First-principles data

The (110) surface of Ba4SbBr5 (space group C2/m) (4.7 Å thin film) was studied in DFT-LDA (remark: doubtful: it includes the strain energy of another functional's geometry), where its surface energy equals 0.4 J/m².

Within r2SCAN meta-GGA, the (110) surface of HfTi3Pd2 (space group P4mm) (6.6 Å film) is found to have a surface energy of 2.1 J/m².

The (11-20) surface of Rh3Cu (space group P-6m2) (4.0 Å thin film) was studied in DFT (PBEsol), where its surface energy equals 2.6 J/m².

Within MACE-MPA-0 (machine-learned potential), the (010) surface of In5P2As2Sb (space group Cm) (6.5 Å film) is found to have a surface energy of 0.5 J/m².

Within r2SCAN meta-GGA, the (100) surface of SrAuBi2 (space group P4/nmm) (4.7 Å thin film) is found to have a surface energy of 0.4 J/m².

The (001) surface of BaH4O2Br2 (space group C2/c) (15.2 Å thin film) was studied in HSE12s (remark: doubtful: it includes the strain energy of another functional's geometry), where its surface energy equals 0.2 J/m².

Within r2SCAN meta-GGA, the (110) surface of Au3Sn2Sb2 (space group C2/m) (12.1 Å thin film) is found to have a surface energy of 0.6 J/m².

Within mBEEF, the (010) surface of ZrMoSi (space group Pnma) (7.0 Å thin film) (remark: doubtful: it includes the strain energy of another functional's geometry) is found to have a surface energy of 2.5 J/m².